At the r2SCAN+rVV10 level, the reaction O-H* + Si2Cl6 + NMe3 → O-Si(SiCl3)Cl2* + NMe3·HCl (first ligand exchange; SiCl3 = trichlorosilyl) on hydroxylated α-cristobalite SiO2(101) (single silanols, 4.9 OH/nm²) (cell area 1.63 nm²) (remark: not checked against measurements) shows a co-adsorption energy, both molecules, before reaction (negative = bound) of -1.52 eV and a reaction energy from separated reactants to separated products at the most favorable site found of -1.46 eV.